Simulation summary

According to hybrid DFT (HSE06), the (100) surface of AgIn (P21/m) (13.0 Å film) has an average DOS within approximately ±0.2 eV of the Fermi level of 0.285 states/eV per atom.
At the optB88-vdW level, the (100) surface of ZrTaSi (P4/nmm) (9.5 Å film) shows an average DOS within approximately ±0.2 eV of the Fermi level of 0.869 states/eV per atom.
At the DFT (PBEsol) level, a thin (10-10)-oriented layer of AlCrTaC (slab thickness of about 8 Å, indexed in the ordered cell, Al atoms nearest the surface replaced with Si) (remark: doubtful) shows an average DOS within approximately ±0.2 eV of the Fermi level of 0.739 states/eV per atom and a highest spin magnetic moment among all atomic sites of 1.967 Bohr magnetons.
According to DFT (PBEsol), orthorhombic NiYGeSi (001) (Cmcm, orthorhombic) (t_film = 8.0 Å) has an average DOS within approximately ±0.2 eV of the Fermi level of 0.509 states/eV per atom.